{"compound": "amorphous In-Ga-Zn oxide (In:Ga:Zn = 3:2:1)", "system": "O atom (bonded to 1 In, 2 Ga and 1 Zn at 1.85 to 2.15 Å), defect-free, quenched sample 4", "method": "r2SCAN with semicore states", "remark": "such values missed their lab check; a learned potential made the glass", "quadrupole coupling C_Q of ¹⁷O [MHz]": -3.16}
{"compound": "amorphous multicomponent oxide with In, Ga and Zn cations in a mole ratio of 2:1:2", "system": "O atom (bonded to 1 In, 1 Ga and 1 Zn; 3.24 Å from the defect) at interstitial H (charge -1; as H on metal; nearest metals Zn at 1.7 Å, Ga at 2.0 Å, Zn at 2.0 Å, Ga at 3.1 Å and Zn at 3.2 Å)", "method": "HSE06 on r2SCAN geometries", "remark": "such values missed their lab check; a learned potential made the glass; usually not the lowest form at this charge", "quadrupole coupling C_Q of ¹⁷O [MHz]": 5.40}
{"compound": "amorphous Ga-Zn oxide (Ga:Zn = 1:1)", "system": "O atom (bonded to 1 Ga and 2 Zn; to 2 Ga and 1 Zn without the defect; 3.07 Å from the defect) at an O vacancy (charge 0; the missing O was bonded to 2 Ga and 1 Zn; nearest metals Ga at 1.5 Å, Ga at 1.7 Å, Ga at 3.5 Å, Ga at 3.6 Å and Zn at 3.6 Å)", "method": "r²SCAN", "remark": "such values missed their lab check; a learned potential made the glass; includes a lasting rearrangement of the glass", "quadrupole coupling C_Q of ¹⁷O [MHz]": -3.54, "field-gradient asymmetry η": 0.69}
{"compound": "a-In-Zn-O (cation ratio In:Zn = 5:1)", "system": "O atom (of a hydroxyl; neighbours In at 2.12 Å (which has 5 O), In at 2.21 Å (6 O); H at 0.993 Å; 0.99 Å from the defect) at interstitial H (charge +1; as a hydroxyl; nearest metals In at 2.6 Å, In at 2.7 Å, In at 2.8 Å, In at 2.9 Å and In at 3.1 Å)", "method": "r²SCAN", "remark": "such values missed their lab check; a learned potential made the glass; the sign means little, as η is near 1", "quadrupole coupling C_Q of ¹⁷O [MHz]": 5.19, "field-gradient asymmetry η": 0.91}
{"compound": "a-In-Zn-O (cation ratio In:Zn = 2:1)", "system": "O atom (bonded to 4 In; 3.89 Å from the defect) at an O vacancy holding one H (charge +1; as H on metal; the missing O was bonded to 4 In; nearest metals In at 2.1 Å, In at 2.2 Å, In at 2.4 Å, In at 2.8 Å and Zn at 3.7 Å)", "method": "LAK on r2SCAN geometries", "remark": "such values missed their lab check; a learned potential made the glass; the structure isn't a minimum in HSE06", "quadrupole coupling C_Q of ¹⁷O [MHz]": 2.80}
{"compound": "amorphous multicomponent oxide with In, Ga and Zn cations in a mole ratio of 1:2:1", "system": "O atom (bonded to 3 Ga and 1 Zn; 3.05 Å from the defect) at an O vacancy (charge +2; the missing O was bonded to 1 In and 2 Ga; nearest metals In at 2.4 Å, Ga at 2.4 Å, Zn at 2.7 Å, Zn at 2.8 Å and Zn at 3.0 Å)", "method": "HSE06 on r2SCAN geometries", "remark": "such values missed their lab check; a learned potential made the glass", "quadrupole coupling C_Q of ¹⁷O [MHz]": 3.29}
{"compound": "amorphous multicomponent oxide with In, Ga and Zn cations in a mole ratio of 1:4:1", "system": "O atom (bonded to 2 Ga and 1 Zn; 2.84 Å from the defect) at interstitial H (charge -1; as H on metal; nearest metals Ga at 1.7 Å, Zn at 1.9 Å, Ga at 2.5 Å, Ga at 2.6 Å and Ga at 3.2 Å)", "method": "HSE06 on r2SCAN geometries", "remark": "such values missed their lab check; a learned potential made the glass; usually not the lowest form at this charge", "quadrupole coupling C_Q of ¹⁷O [MHz]": 5.62}
{"compound": "amorphous In2O3", "system": "O atom (bonded to 3 In at 2.05 to 2.12 Å), defect-free, quenched sample 6", "method": "r2SCAN with semicore states", "remark": "such values missed their lab check; a learned potential made the glass", "quadrupole coupling C_Q of ¹⁷O [MHz]": 4.06}
{"compound": "amorphous Ga-Zn oxide (Ga:Zn = 5:1)", "system": "O atom (bonded to 3 Ga; 3.00 Å from the defect) at an O vacancy with one H 2.4 Å away (charge -1; as H on metal; the missing O was bonded to 2 Ga and 1 Zn; the metals nearest to the vacant site are Ga at 1.5 Å, Zn at 1.7 Å, Ga at 2.1 Å, Ga at 2.6 Å and Ga at 2.9 Å)", "method": "r²SCAN", "remark": "such values missed their lab check; a learned potential made the glass; metals trap two of the electrons; the sign means little, as η is near 1", "quadrupole coupling C_Q of ¹⁷O [MHz]": 4.74, "field-gradient asymmetry η": 0.99}
{"compound": "amorphous multicomponent oxide with In, Ga and Zn cations in a mole ratio of 3:1:1", "system": "O atom (bonded to 3 In and 1 Zn at 2.09 to 2.30 Å), pristine structure from quench run 7", "method": "LAK on r2SCAN geometries", "remark": "such values missed their lab check; a learned potential made the glass", "quadrupole coupling C_Q of ¹⁷O [MHz]": -2.23}
{"compound": "amorphous Ga2O3", "system": "O atom (bonded to 3 Ga; 3.14 Å from the defect) at interstitial H (charge +1; as a hydroxyl; nearest metals Ga at 2.4 Å, Ga at 2.5 Å, Ga at 3.0 Å, Ga at 3.1 Å and Ga at 3.2 Å)", "method": "r²SCAN", "remark": "such values missed their lab check; a learned potential made the glass", "quadrupole coupling C_Q of ¹⁷O [MHz]": 6.06, "field-gradient asymmetry η": 0.13}
{"compound": "a-In-Ga-O (cation ratio In:Ga = 2:1)", "system": "O atom (bonded to 4 In; 3.12 Å from the defect) at an O vacancy holding two H (charge 0; as two H on metals; the missing O was bonded to 2 In and 2 Ga; nearest metals In at 1.9 Å, Ga at 2.1 Å, In at 2.1 Å, Ga at 2.9 Å and Ga at 3.4 Å)", "method": "r²SCAN", "remark": "such values missed their lab check; a learned potential made the glass; includes a lasting rearrangement of the glass", "quadrupole coupling C_Q of ¹⁷O [MHz]": 1.63, "field-gradient asymmetry η": 0.89}
{"compound": "amorphous In-Zn oxide (In:Zn = 1:3)", "system": "O atom (bonded to 1 In and 3 Zn; 3.31 Å from the defect) at two interstitial H from a split H2 (charge 0; as one H on metal and a hydroxyl; the metals nearest to either H are Zn at 1.6 Å, Zn at 1.7 Å, Zn at 2.5 Å, Zn at 2.5 Å and In at 2.7 Å)", "method": "LAK on r2SCAN geometries", "remark": "such values missed their lab check; a learned potential made the glass; includes a lasting rearrangement of the glass", "quadrupole coupling C_Q of ¹⁷O [MHz]": 2.70}
{"compound": "a-In-Ga-O (cation ratio In:Ga = 3:1)", "system": "O atom (bonded to 3 In at 2.09 to 2.23 Å), pristine structure from quench run 5", "method": "r2SCAN with semicore states", "remark": "such values missed their lab check; a learned potential made the glass", "quadrupole coupling C_Q of ¹⁷O [MHz]": 1.77}
{"compound": "InGaZnO4 in the amorphous phase", "system": "O atom (bonded to 3 In and 1 Ga; 3.38 Å from the defect) at an O vacancy with one H 4.1 Å away (charge -1; as H on metal; the missing O was bonded to 2 Ga and 1 Zn; the metals nearest to the vacant site are In at 2.0 Å, In at 2.1 Å, In at 2.4 Å, Ga at 2.8 Å and Ga at 3.5 Å)", "method": "HSE06 on r2SCAN geometries", "remark": "such values missed their lab check; a learned potential made the glass; it may ionize in a larger cell; metals trap two of the electrons, and in HSE06 such forms are almost never as stable as charge +1", "quadrupole coupling C_Q of ¹⁷O [MHz]": -2.45}
{"compound": "a-In-Ga-O (cation ratio In:Ga = 1:1)", "system": "O atom (bonded to 3 Ga; 3.68 Å from the defect) at an O vacancy (charge +2; the missing O was bonded to 3 Ga; nearest metals Ga at 2.0 Å, Ga at 2.2 Å, Ga at 2.3 Å, Ga at 3.2 Å and In at 3.5 Å)", "method": "LAK on r2SCAN geometries", "remark": "such values missed their lab check; a learned potential made the glass", "quadrupole coupling C_Q of ¹⁷O [MHz]": 4.89}
{"compound": "amorphous multicomponent oxide with In, Ga and Zn cations in a mole ratio of 1:1:4", "system": "O atom (bonded to 2 In and 2 Zn at 2.02 to 2.23 Å), pristine structure from quench run 6", "method": "r2SCAN with semicore states", "remark": "such values missed their lab check; a learned potential made the glass", "quadrupole coupling C_Q of ¹⁷O [MHz]": -3.25}
{"compound": "amorphous multicomponent oxide with In, Ga and Zn cations in a mole ratio of 1:1:2", "system": "O atom (bonded to 2 In and 1 Zn; 2.81 Å from the defect) at an O vacancy holding two H (charge 0; as two H on metals; the missing O was bonded to 1 Ga and 2 Zn; nearest metals Ga at 1.9 Å, Zn at 1.9 Å, Zn at 2.1 Å, Zn at 3.1 Å and Ga at 3.3 Å)", "method": "LAK on r2SCAN geometries", "remark": "such values missed their lab check; a learned potential made the glass", "quadrupole coupling C_Q of ¹⁷O [MHz]": 4.76}
{"compound": "a-In-Ga-O (cation ratio In:Ga = 1:2)", "system": "O atom (bonded to 1 In and 2 Ga; 3.34 Å from the defect) at an O vacancy (charge +2; the missing O was bonded to 1 In and 2 Ga; nearest metals Ga at 1.7 Å, Ga at 2.0 Å, In at 2.5 Å, Ga at 3.0 Å and Ga at 3.0 Å)", "method": "LAK on r2SCAN geometries", "remark": "such values missed their lab check; a learned potential made the glass", "quadrupole coupling C_Q of ¹⁷O [MHz]": 5.81}
{"compound": "a-Ga-Zn-O (cation ratio Ga:Zn = 1:2)", "system": "O atom (bonded to 1 Ga and 2 Zn; 3.71 Å from the defect) at interstitial H (charge -1; as a hydroxyl; nearest metals Ga at 2.5 Å, Zn at 2.6 Å, Ga at 2.7 Å, Zn at 2.7 Å and Zn at 2.7 Å)", "method": "HSE06 on r2SCAN geometries", "remark": "such values missed their lab check; a learned potential made the glass; metals trap two of the electrons, and in HSE06 such forms are almost never as stable as charge +1", "quadrupole coupling C_Q of ¹⁷O [MHz]": -5.71}
{"compound": "amorphous multicomponent oxide with In, Ga and Zn cations in a mole ratio of 2:1:3", "system": "O atom (bonded to 3 In and 1 Ga; 3.55 Å from the defect) at interstitial H (charge +1; as a hydroxyl; nearest metals In at 2.5 Å, Zn at 2.6 Å, In at 2.6 Å, Zn at 2.7 Å and Zn at 2.8 Å)", "method": "r²SCAN", "remark": "such values missed their lab check; a learned potential made the glass", "quadrupole coupling C_Q of ¹⁷O [MHz]": 2.66, "field-gradient asymmetry η": 0.75}
{"compound": "amorphous multicomponent oxide with In, Ga and Zn cations in a mole ratio of 1:3:6", "system": "O atom (bonded to 1 In and 2 Ga; 3.68 Å from the defect) at interstitial H (charge +1; as a hydroxyl; nearest metals Zn at 2.5 Å, Ga at 2.7 Å, In at 2.8 Å, Zn at 3.0 Å and Zn at 3.1 Å)", "method": "r²SCAN", "remark": "such values missed their lab check; a learned potential made the glass", "quadrupole coupling C_Q of ¹⁷O [MHz]": 5.90, "field-gradient asymmetry η": 0.30}
{"compound": "a-In-Zn-O (cation ratio In:Zn = 1:2)", "system": "O atom (bonded to 2 In and 2 Zn; 3.20 Å from the defect) at interstitial H (charge -1; as H on metal; nearest metals In at 1.9 Å, Zn at 2.0 Å, In at 2.2 Å, In at 3.2 Å and In at 3.2 Å)", "method": "HSE06 on r2SCAN geometries", "remark": "such values missed their lab check; a learned potential made the glass; usually not the lowest form at this charge", "quadrupole coupling C_Q of ¹⁷O [MHz]": 2.28}
{"compound": "amorphous In-Ga-Zn oxide (In:Ga:Zn = 2:1:1)", "system": "O atom (neighbours Ga at 1.91 Å (which has 5 O), Ga at 2.02 Å (4 O), In at 2.12 Å (6 O), In at 2.43 Å (7 O); 2.51 Å from the defect) at an O vacancy with one H 2.1 Å away (charge -1; as H on metal; the missing O was bonded to 2 Ga and 1 Zn; the metals nearest to the vacant site are Ga at 1.6 Å, Zn at 1.9 Å, Ga at 1.9 Å, Ga at 2.7 Å and Zn at 3.4 Å)", "method": "HSE06 on r2SCAN geometries", "remark": "such values missed their lab check; a learned potential made the glass; it may ionize in a larger cell; metals trap two of the electrons, and in HSE06 such forms are almost never as stable as charge +1", "quadrupole coupling C_Q of ¹⁷O [MHz]": 3.13, "field-gradient asymmetry η": 0.69}
{"compound": "a-Ga-Zn-O (cation ratio Ga:Zn = 2:1)", "system": "O atom (neighbours Ga at 1.88 Å (which has 4 O), Ga at 1.91 Å (4 O), Ga at 1.91 Å (4 O); 2.65 Å from the defect) at interstitial H (charge -1; as H on metal; nearest metals Zn at 1.7 Å, Zn at 1.7 Å, Ga at 2.5 Å, Ga at 3.1 Å and Ga at 3.3 Å)", "method": "r²SCAN", "remark": "such values missed their lab check; a learned potential made the glass; usually not the lowest form at this charge; includes a lasting rearrangement of the glass", "quadrupole coupling C_Q of ¹⁷O [MHz]": 6.39, "field-gradient asymmetry η": 0.31}
{"compound": "a-In-Ga-O (cation ratio In:Ga = 1:5)", "system": "O atom (neighbours Ga at 1.86 Å (which has 4 O), Ga at 1.93 Å (5 O), In at 2.06 Å (5 O); 3.76 Å from the defect) at an O vacancy (charge 0; the missing O was bonded to 3 Ga; nearest metals Ga at 1.5 Å, Ga at 1.6 Å, Ga at 2.3 Å, In at 3.5 Å and Ga at 3.7 Å)", "method": "HSE06 on r2SCAN geometries", "remark": "such values missed their lab check; a learned potential made the glass", "quadrupole coupling C_Q of ¹⁷O [MHz]": 5.31, "field-gradient asymmetry η": 0.17}
{"compound": "amorphous multicomponent oxide with In, Ga and Zn cations in a mole ratio of 5:1:6", "system": "O atom (bonded to 1 In and 3 Zn at 2.01 to 2.21 Å), pristine structure from quench run 7", "method": "r2SCAN with semicore states", "remark": "such values missed their lab check; a learned potential made the glass", "quadrupole coupling C_Q of ¹⁷O [MHz]": -1.93}
{"compound": "amorphous multicomponent oxide with In, Ga and Zn cations in a mole ratio of 2:3:1", "system": "O atom (bonded to 2 In and 1 Ga; 3.57 Å from the defect) at an O vacancy holding one H (charge -1; as H on metal; the missing O was bonded to 3 In; nearest metals In at 1.8 Å, In at 2.3 Å, In at 2.5 Å, Zn at 2.9 Å and Ga at 3.0 Å)", "method": "LAK on r2SCAN geometries", "remark": "such values missed their lab check; a learned potential made the glass; metals trap two of the electrons, and in HSE06 such forms are almost never as stable as charge +1", "quadrupole coupling C_Q of ¹⁷O [MHz]": 4.09}
{"compound": "amorphous In-Ga-Zn oxide (In:Ga:Zn = 5:1:3)", "system": "O atom (bonded to 1 Ga and 3 Zn; 2.62 Å from the defect) at interstitial H (charge +1; as a hydroxyl; nearest metals Zn at 2.4 Å, Ga at 2.4 Å, In at 2.4 Å, In at 2.5 Å and Zn at 2.6 Å)", "method": "HSE06 on r2SCAN geometries", "remark": "such values missed their lab check; a learned potential made the glass; the sign means little, as η is near 1", "quadrupole coupling C_Q of ¹⁷O [MHz]": 2.88}